Calculated properties

Compound  Space group  Functional  Volume [Å³ per atom]
PdPtSi₂  P2₁/m  r2SCAN meta-GGA  15